Calculated properties

Compound  Case  Functional  Remark  Result
gas-phase reaction ZrCl4(SMe2) → ZrCl4 + Me2S  -  ωB97M(2)//PBE0-D3(BJ)  not checked against measurements  bond dissociation enthalpy at 298 K 75.8 kJ/mol
gas-phase reaction SeCl(OH) → SeCl + OH  -  CCSD(T)//PBE0-D3(BJ)  not checked against measurements  bond dissociation enthalpy at 298 K 266.7 kJ/mol
gas-phase reaction InH2F → InHF + H  -  ωB97M-V//PBE0-D3(BJ)  not checked against measurements  bond dissociation enthalpy at 298 K 293.8 kJ/mol; Gibbs energy of reaction at 298 K and 1 bar 258 kJ/mol; Gibbs energy of reaction at 500 K and 1 bar 234 kJ/mol; Gibbs energy of reaction at 700 K and 1 bar 209 kJ/mol
the gas-phase reaction MgCp(OtBu) → MgCp + OtBu  -  r²SCAN-D4//PBE0-D3(BJ)  not checked against measurements  bond dissociation enthalpy at 298 K 377.9 kJ/mol
gas-phase reaction Zr(vinyl)(NMe2)3 → Zr(NMe2)3 + vinyl  -  PBE0-D3(BJ)  not checked against measurements  bond dissociation enthalpy at 298 K 334.5 kJ/mol; reaction entropy at 298 K and 1 bar 166 J/(mol K)
gas-phase reaction Mg(nPr)Cl → MgCl + nPr  -  CCSD(T)//PBE0-D3(BJ)  not checked against measurements  bond dissociation enthalpy at 298 K 245.3 kJ/mol
gas-phase reaction SnH2(thf) → SnH2 + THF  thf: tetrahydrofuran  PBE0-D3(BJ)  not checked against measurements  bond dissociation enthalpy at 298 K 68.4 kJ/mol; reaction entropy at 298 K and 1 bar 131 J/(mol K)
gas-phase reaction MnCp(CO)2(PMe3) → MnCp(CO)(PMe3) + CO  -  r²SCAN-D4//PBE0-D3(BJ)  this method missed its lab check  bond dissociation enthalpy at 298 K 243.4 kJ/mol